Simulation summary

B20 CoSi, uniaxial [110] strain of +1.2% by GFN1-xTB (tight binding) => energy relative to the unstrained cell 0.984 meV/atom, uniaxial stress, positive in tension 2.265 GPa
tetragonal WO3 (P4/ncc), uniaxial [110] strain of -1.5% by r²SCAN => energy relative to the unstrained cell 2.712 meV/atom, uniaxial stress, positive in tension -4.449 GPa
GaAl2N3 (Imm2), +0.75% uniaxial strain along [001] by GGA-PBEsol => energy relative to the unstrained cell 0.319 meV/atom, uniaxial stress, positive in tension 1.324 GPa
CdS (R3m), biaxially strained by +1.5% in the (0001) plane by LDA => energy relative to the unstrained cell 3.427 meV/atom, mean in-plane stress, positive in tension 1.501 GPa